Computed values

(110) ZrTi$_2$C$_3$ surface in No. 139, d$_{slab}$ = 8.9 Å by HSEsol → electron work function 4.31 eV
Zr$_4$NbCN$_4$ in No. 8, neutral nitrogen interstitial, 30 atoms/cell by DFT-PBEsol → density of states within about 0.4 eV of the Fermi energy 0.313 states/eV per atom
Pd$_3$Au$_3$Cu$_2$ in No. 71 by DFT-r2SCAN → calculated electronic band gap 0.00 eV
silver lanthanum molybdate in No. 82, tungsten substitutional on molybdenum (site 1 of 2), 25% W substitution by DFT-PBEsol → calculated widest DOS gap near the Fermi level E$_F$ 2.483 eV, calculated HOMO-LUMO gap 2.483 eV
(010) Y$_3$Pt$_2$PdIn$_2$Sn surface in No. 38, d$_{slab}$ = 19.9 Å by mBEEF (remark: doubtful) → density of states within about 0.2 eV of the Fermi energy 0.519 states/eV per atom
(010) Cu$_2$SiTe$_3$ surface in No. 9, d$_{slab}$ = 12.5 Å by MACE-MPA-0 (machine-learned potential) → specific surface energy 0.32 J/m2
Ba$_3$Sc$_2$Bi$_4$ in No. 12, neutral vacant bismuth site (6-fold site), 27 atoms/cell by DFT-PBEsol → total spin moment m$_s$ of the cell 2.998 μ_B, largest on-site spin moment 0.665 μ_B
CaSn$_2$Te$_3$, (001) thin film, roughly 13 Å in thickness, a {110} face of the cubic parent, outermost tellurium substituted with sulfur by DFT-HSE06 → electron affinity 4.15 eV